With GGA-PBEsol, we obtain for NbBGe2 (R3m) (at 5 gigapascals) a volumetric strain of -3.653 %.
Calculations on LaBiSc2O6 (P3m1) (at 7.5 GPa) with GGA-PBE yield a volumetric strain of -6.043 %.
With GGA-PBEsol, we obtain for ScNbAs2 (P-6m2) (at 2.5 GPa) a volumetric strain of -1.923 %.
With GGA-PBEsol, we obtain for Sr2FeVO6 (P4/mmm) (at 8 gigapascals) a volumetric strain of -4.043 %.
With r²SCAN, we obtain for HfV4C3 (P63/mmc) (at 7.5 gigapascals) a volumetric strain of -3.119 %.
Calculations on Ba2ZrTiO6 (P4/mmm) (at 6 gigapascals) with GGA-PBEsol yield a volumetric strain of -3.237 %.
Calculations on MgPbF6 (P4/mmm) (at 1.5 gigapascals) with r²SCAN yield a volumetric strain of -2.190 %.
With GGA-PBE, we obtain for GeBiInTe4 (I-4m2) (at 4 gigapascals) a volumetric strain of -8.362 %.
Calculations on ordered Ge0.5Sn0.5S (P4mm) (at 4 gigapascals) with rev-vdW-DF2 yield a volumetric strain of -10.54 %.
With GGA-PBEsol, we obtain for RuCoSi4 (R-3m) (at 16 GPa) a volumetric strain of -6.901 %.
Calculations on ordered WSe0.5Te1.5 (P3m1) (at 4.5 gigapascals) with PBE+D3(BJ) yield a volumetric strain of -6.742 %.
Calculations on Sr2PbTi3O9 (P4/mmm) (at 8 gigapascals) with r²SCAN yield a volumetric strain of -3.806 %.
With r2SCAN+rVV10, we obtain for ZnSn3O4 (P4mm) (at 1.5 gigapascals) a volumetric strain of -4.779 %.
With GGA-PBE, we obtain for GeBiSbTe4 (I-4m2) (at 2 gigapascals) a volumetric strain of -4.513 %.
Calculations on InBAsSb (R3m) (at 2 gigapascals) with GGA-PBEsol yield a volumetric strain of -2.897 %.
Calculations on HfZrO4 (R-3m) (at 4.5 GPa) with r²SCAN yield a volumetric strain of -1.613 %.
Calculations on Ru2CoPdSi8 (R3m) (at 9 GPa) with GGA-PBEsol yield a volumetric strain of -4.615 %.
With GGA-PBE, we obtain for GeBiGaS4 (I-4m2) (at 1 gigapascals) a volumetric strain of -1.919 %.
Calculations on Ga2TeSe (P3m1) (at 4 GPa) with PBE+D3(BJ) yield a volumetric strain of -9.423 %.
Calculations on NbZrCN (R3m) (at 2.5 gigapascals) with GGA-PBE yield a volumetric strain of -0.922 %.
Calculations on Sr6CN2Te (P4/mmm) (at 3 gigapascals) with GGA-PBEsol yield a volumetric strain of -5.410 %.
With rev-vdW-DF2, we obtain for CdSiAsCl (P3m1) (at 2 gigapascals) a volumetric strain of -4.779 %.
With GGA-PBEsol, we obtain for Pb2TiSnO6 (P4/mmm) (at 12 gigapascals) a volumetric strain of -5.778 %.
With GGA-PBEsol, we obtain for ilmenite-type ZnGeO3 (R-3) (at 1.5 gigapascals) a volumetric strain of -0.791 %.
Calculations on ordered W0.5Mo0.5Se2 (P-3m1) (at 1.5 gigapascals) with rev-vdW-DF2 yield a volumetric strain of -3.111 %.
With GGA-PBE, we obtain for KTaO2S (P4/mmm) (at 20 gigapascals) a volumetric strain of -10.91 %.
With GGA-PBE, we obtain for ZnSiN2 (P3m1) (at 6 gigapascals) a volumetric strain of -3.248 %.
Calculations on PbTi2SnO6 (P4/mmm) (at 12 gigapascals) with GGA-PBE yield a volumetric strain of -5.887 %.
Calculations on La2TiRuO6 (P4/mmm) (at 6 gigapascals) with r²SCAN yield a volumetric strain of -2.747 %.
Calculations on WReO6 (P4/mmm) (at 9 GPa) with GGA-PBEsol yield a volumetric strain of -3.232 %.
Calculations on Hf4WSi5 (R-3m) (at 9 gigapascals) with GGA-PBEsol yield a volumetric strain of -5.581 %.
With GGA-PBEsol, we obtain for SnGeCS (R3m) (at 8 gigapascals) a volumetric strain of -9.390 %.